Calculated properties

Task: estimate the HSE06 ΔSCF on r2SCAN+rVV10 geometries result for a surface Hf atom (bonded to 6 O, and to F of the adsorbate; 0.9 Å below the adsorbate-free surface's top heavy atom) beside intact adsorbed ClF3 on clean monoclinic HfO2(-111) slab (θ = 0.76 nm⁻²) (remark: its lab check passed, but had no case like this; its calibration, in a metal, may not carry over; at best metastable, as a reacted form is lower; less sure for a transition metal in a compound).
Answer: Hf 4f7/2 core ionization energy (relative to the vacuum level of the surface with no adsorbate, calibrated using one experimental peak) 21.52 eV